DFT results

| Formula | Method | Number of electrons in occupied 5d states per Pt atom | Pt 5d-band center vs. EF (occupied states) [eV] | Number of electrons in occupied 3d states per Zn atom | Zn 3d-band center vs. EF (occupied states) [eV] |
|---|---|---|---|---|---|
| L10 ZnPt | DFT-r2SCAN | 9.3 | -3.48 | 10 | -7.52 |